Q: What does r²SCAN+rVV10 give for a surface Cu atom (bonded to 9 Cu, and to Hf of the adsorbate; 0.1 Å below the adsorbate-free surface's top heavy atom; one of 2 alike) beside intact adsorbed HfF4 on bare Cu(111) (coverage 1.14 per nm²)?
A: The smallest bond length d(Cu–Cu) is 2.46 Å, the Cu-Cu bond length (max) is 2.53 Å and the Cu–Hf(ads) bond length is 2.95 Å.